Calculated properties

Crystal, Symmetry, Case, Method, Remark, Result
tungsten silicide, "I4/mmm, #139", "Sb solute, chemical potentials bounded by the elemental phases or spontaneous vacancy formation, competing compounds not considered", optB86b-vdW on r2SCAN geometries, not checked against measurements; may not be converged with the cell's size; this route is in doubt, "equilibrium activation energy for diffusion by the interstitial mechanism, relative to its most stable site (W-rich limit) 9.11 eV; equilibrium activation energy for diffusion by the interstitial mechanism, relative to its most stable site (Si-rich limit) 8.65 eV"
Mo2C, Pbcn, "dissolved Cr, rich limits set by the pure elements or spontaneous vacancies, ignoring other compounds", DFT-r2SCAN, not checked against measurements, "equilibrium activation energy for diffusion by the interstitial mechanism, relative to its most stable site (Mo-rich limit) 4.95 eV; equilibrium activation energy for diffusion by the interstitial mechanism, relative to its most stable site (C-rich limit) 5.20 eV"
hafnium diboride, "P6/mmm, #191", "Pt solute, chemical potentials bounded by the elemental phases or spontaneous vacancy formation, competing compounds not considered", DFT-r2SCAN, not checked against measurements; may not be converged with the cell's size; this route is in doubt, "equilibrium activation energy for diffusion by the interstitial mechanism, relative to its most stable site (Hf-rich limit) 10.50 eV; equilibrium activation energy for diffusion by the interstitial mechanism, relative to its most stable site (B-rich limit) 10.24 eV"
tantalum disilicide, "P6_222, #180", "Fe solute, chemical potentials bounded by the elemental phases or spontaneous vacancy formation, competing compounds not considered", DFT-r2SCAN, not checked against measurements, "equilibrium activation energy for diffusion by the interstitial mechanism, relative to its most stable site (Ta-rich limit) 4.01 eV; equilibrium activation energy for diffusion by the interstitial mechanism, relative to its most stable site (Si-rich limit) 3.64 eV"
tantalum(III) nitride, "P-62m, #189", "Mn solute, chemical potentials bounded by the elemental phases or spontaneous vacancy formation, competing compounds not considered", PBEsol on r2SCAN geometries, not checked against measurements; may not be converged with the cell's size; this route is in doubt, "equilibrium activation energy for diffusion by the interstitial mechanism, relative to its most stable site (Ta-rich limit) 5.90 eV; equilibrium activation energy for diffusion by the interstitial mechanism, relative to its most stable site (N-rich limit) 8.59 eV"
niobium subnitride, "P-31m, #162", "Li solute, chemical potentials bounded by the elemental phases or spontaneous vacancy formation, competing compounds not considered", RPBE on r2SCAN geometries, not checked against measurements, "equilibrium activation energy for diffusion by the interstitial mechanism, relative to its most stable site (Nb-rich limit) 3.90 eV; equilibrium activation energy for diffusion by the interstitial mechanism, relative to its most stable site (N-rich limit) 5.12 eV"
iridium monosilicide, "Pnma, #62", "Ge solute, chemical potentials bounded by the elemental phases or spontaneous vacancy formation, competing compounds not considered", PBEsol on r2SCAN geometries, "not checked against measurements; a lower, disordered structure isn't counted; this route is in doubt", "equilibrium activation energy for diffusion by the interstitial mechanism, relative to its most stable site (Ir-rich limit) 4.15 eV; equilibrium activation energy for diffusion by the interstitial mechanism, relative to its most stable site (Si-rich limit) 2.84 eV"
ZrC, Fm-3m, "dissolved Mg, rich limits set by the pure elements or spontaneous vacancies, ignoring other compounds", optB86b-vdW on r2SCAN geometries, not checked against measurements, "equilibrium activation energy for diffusion by the interstitial mechanism, relative to its most stable site (Zr-rich limit) 4.60 eV; equilibrium activation energy for diffusion by the interstitial mechanism, relative to its most stable site (C-rich limit) 5.79 eV"
HfC, Fm-3m, "dissolved Ge, rich limits set by the pure elements or spontaneous vacancies, ignoring other compounds", optB86b-vdW on r2SCAN geometries, not checked against measurements, "equilibrium activation energy for diffusion by the interstitial mechanism, relative to its most stable site (Hf-rich limit) 7.74 eV; equilibrium activation energy for diffusion by the interstitial mechanism, relative to its most stable site (C-rich limit) 6.33 eV"
vanadium(III) nitride, "P-6m2, #187", "Ti solute, chemical potentials bounded by the elemental phases or spontaneous vacancy formation, competing compounds not considered", RPBE on r2SCAN geometries, not checked against measurements; this route is in doubt, "equilibrium activation energy for diffusion by the interstitial mechanism, relative to its most stable site (V-rich limit) 9.84 eV; equilibrium activation energy for diffusion by the interstitial mechanism, relative to its most stable site (N-rich limit) 11.78 eV"
cobalt disilicide, "Fm-3m, #225", "Ga solute, chemical potentials bounded by the elemental phases or spontaneous vacancy formation, competing compounds not considered", PBEsol on r2SCAN geometries, "not checked against measurements; a lower, disordered structure isn't counted; this route is in doubt", "equilibrium activation energy for diffusion by the interstitial mechanism, relative to its most stable site (Co-rich limit) 4.50 eV; equilibrium activation energy for diffusion by the interstitial mechanism, relative to its most stable site (Si-rich limit) 3.87 eV"
NbN, P-6m2, "dissolved Pd, rich limits set by the pure elements or spontaneous vacancies, ignoring other compounds", optB86b-vdW on r2SCAN geometries, not checked against measurements, "equilibrium activation energy for diffusion by the interstitial mechanism, relative to its most stable site (Nb-rich limit) 9.10 eV; equilibrium activation energy for diffusion by the interstitial mechanism, relative to its most stable site (N-rich limit) 11.77 eV"
tantalum heminitride, "P-31m, #162", "Be solute, chemical potentials bounded by the elemental phases or spontaneous vacancy formation, competing compounds not considered", PBEsol on r2SCAN geometries, not checked against measurements, "equilibrium activation energy for diffusion by the interstitial mechanism, relative to its most stable site (Ta-rich limit) 3.62 eV; equilibrium activation energy for diffusion by the interstitial mechanism, relative to its most stable site (N-rich limit) 3.85 eV"
Nb4N3, I4/mmm, "dissolved Mn, rich limits set by the pure elements or spontaneous vacancies, ignoring other compounds", DFT-r2SCAN, not checked against measurements; this route is in doubt, "equilibrium activation energy for diffusion by the interstitial mechanism, relative to its most stable site (Nb-rich limit) 5.59 eV; equilibrium activation energy for diffusion by the interstitial mechanism, relative to its most stable site (N-rich limit) 7.22 eV"
moly disilicide, "I4/mmm, #139", "Cr solute, chemical potentials bounded by the elemental phases or spontaneous vacancy formation, competing compounds not considered", DFT-r2SCAN, not checked against measurements; may not be converged with the cell's size; this route is in doubt, "equilibrium activation energy for diffusion by the interstitial mechanism, relative to its most stable site (Mo-rich limit) 6.22 eV; equilibrium activation energy for diffusion by the interstitial mechanism, relative to its most stable site (Si-rich limit) 7.64 eV"
Ta4N5, "I4/m, #87", "In solute, chemical potentials bounded by the elemental phases or spontaneous vacancy formation, competing compounds not considered", RPBE on r2SCAN geometries, not checked against measurements; this route is in doubt, "equilibrium activation energy for diffusion by the interstitial mechanism, relative to its most stable site (Ta-rich limit) 4.91 eV; equilibrium activation energy for diffusion by the interstitial mechanism, relative to its most stable site (N-rich limit) 6.35 eV"
niobium disilicide, "P6_222, #180", "Sb solute, chemical potentials bounded by the elemental phases or spontaneous vacancy formation, competing compounds not considered", DFT-r2SCAN, not checked against measurements, "equilibrium activation energy for diffusion by the interstitial mechanism, relative to its most stable site (Nb-rich limit) 6.22 eV; equilibrium activation energy for diffusion by the interstitial mechanism, relative to its most stable site (Si-rich limit) 5.42 eV"
TiSi2, Cmcm, "dissolved Nb, rich limits set by the pure elements or spontaneous vacancies, ignoring other compounds", optB86b-vdW on r2SCAN geometries, not checked against measurements, "equilibrium activation energy for diffusion by the interstitial mechanism, relative to its most stable site (Ti-rich limit) 6.03 eV; equilibrium activation energy for diffusion by the interstitial mechanism, relative to its most stable site (Si-rich limit) 7.47 eV"
rhodium monosilicide, "Pnma, #62", "Ti solute, chemical potentials bounded by the elemental phases or spontaneous vacancy formation, competing compounds not considered", DFT-r2SCAN, not checked against measurements, "equilibrium activation energy for diffusion by the interstitial mechanism, relative to its most stable site (Rh-rich limit) 3.76 eV; equilibrium activation energy for diffusion by the interstitial mechanism, relative to its most stable site (Si-rich limit) 3.68 eV"
RuSi, Pm-3m, "dissolved Cu, rich limits set by the pure elements or spontaneous vacancies, ignoring other compounds", optB86b-vdW on r2SCAN geometries, not checked against measurements, "equilibrium activation energy for diffusion by the interstitial mechanism, relative to its most stable site (Ru-rich limit) 6.46 eV; equilibrium activation energy for diffusion by the interstitial mechanism, relative to its most stable site (Si-rich limit) 5.86 eV"
tantalum(IV) carbide, "Fm-3m, #225", "Be solute, chemical potentials bounded by the elemental phases or spontaneous vacancy formation, competing compounds not considered", optB86b-vdW on r2SCAN geometries, not checked against measurements, "equilibrium activation energy for diffusion by the interstitial mechanism, relative to its most stable site (Ta-rich limit) 4.46 eV; equilibrium activation energy for diffusion by the interstitial mechanism, relative to its most stable site (C-rich limit) 4.27 eV"
titanium, "P6_3/mmc, #194", Rh solute, optB86b-vdW on r2SCAN geometries, the same calculation in r2SCAN missed its lab check, "equilibrium activation enthalpy of interstitial diffusion, with its most stable site as the zero of energy 1.78 eV"
TiSi, Pnma, "dissolved Pt, rich limits set by the pure elements or spontaneous vacancies, ignoring other compounds", DFT-r2SCAN, not checked against measurements, "equilibrium activation energy for diffusion by the interstitial mechanism, relative to its most stable site (Ti-rich limit) 5.92 eV; equilibrium activation energy for diffusion by the interstitial mechanism, relative to its most stable site (Si-rich limit) 4.32 eV"
Ta2C, P-3m1, "dissolved Na, rich limits set by the pure elements or spontaneous vacancies, ignoring other compounds", optB86b-vdW on r2SCAN geometries, not checked against measurements, "equilibrium activation energy for diffusion by the interstitial mechanism, relative to its most stable site (Ta-rich limit) 5.51 eV; equilibrium activation energy for diffusion by the interstitial mechanism, relative to its most stable site (C-rich limit) 6.51 eV"